DFT results

compound	space group	system	theory	remark	work function Φ [eV]
Co5Pd3	P3m1	(11-20) facet, 5.2 Å thick layer	HISS	doubtful: the run may have ended in a false, metastable or unconverged electronic or spin state	4.5